Simulation summary

AlP(110)/Bi2O2Te(101) junction by r²SCAN+rVV10 with HSE06 band edges -> VBM of AlP relative to Bi2O2Te -0.652 eV, CBM of AlP relative to Bi2O2Te 1.41 eV
CdO(100)/SnO2(100) junction, fit 3 by r²SCAN+rVV10 with HSE06 band edges -> VBM of CdO relative to SnO2 1.49 eV, CBM of CdO relative to SnO2 -0.485 eV
MgI2(0001)/YOF(0001) junction by r²SCAN+rVV10 with HSE06 band edges -> VBM of MgI2 relative to YOF 0.625 eV, CBM of MgI2 relative to YOF -1.90 eV
Ca2Si(100)/ZnGeO3(0001) junction by r²SCAN+rVV10 with HSE06 band edges -> VBM of Ca2Si relative to ZnGeO3 4.14 eV, CBM of Ca2Si relative to ZnGeO3 0.357 eV
P-3m1 Ag2BaS2(0001) on P21/c TaON(100) by r²SCAN+rVV10 with HSE06 band edges -> VBM of Ag2BaS2 relative to TaON 2.12 eV, CBM of Ag2BaS2 relative to TaON 1.03 eV
InGaSb2(100) [zincblende (110)]/RbDyS2(0001) junction, fit 2 by r²SCAN+rVV10 with HSE06 band edges (remark: 4f levels left out) -> VBM of InGaSb2 relative to RbDyS2 -0.206 eV, CBM of InGaSb2 relative to RbDyS2 -3.23 eV
BaF2(111)/BaSe3(101) junction, fit 2 by r²SCAN+rVV10 with HSE06 band edges -> VBM of BaF2 relative to BaSe3 -4.25 eV, CBM of BaF2 relative to BaSe3 2.73 eV
PdS(100)/AgInSe2(101) junction by r²SCAN+rVV10 with HSE06 band edges -> VBM of PdS relative to AgInSe2 -0.295 eV, CBM of PdS relative to AgInSe2 -0.297 eV
Pmn21 Ag3PS4(100) on I4/mmm Ca4Sb2O(001) by r²SCAN+rVV10 with HSE06 band edges -> VBM of Ag3PS4 relative to Ca4Sb2O -2.17 eV, CBM of Ag3PS4 relative to Ca4Sb2O -1.24 eV
As2S3(010)/GeSb2Te4(0001) junction by r²SCAN+rVV10 with HSE06 band edges -> VBM of As2S3 relative to GeSb2Te4 -1.47 eV, CBM of As2S3 relative to GeSb2Te4 1.01 eV
BiOCl(001)/InP(100) junction by r²SCAN+rVV10 with HSE06 band edges -> VBM of BiOCl relative to InP -3.36 eV, CBM of BiOCl relative to InP -1.38 eV
R-3m RbLuS2(10-11) on I-42d MgGeP2(110) by r²SCAN+rVV10 with HSE06 band edges -> VBM of RbLuS2 relative to MgGeP2 -1.08 eV, CBM of RbLuS2 relative to MgGeP2 0.0657 eV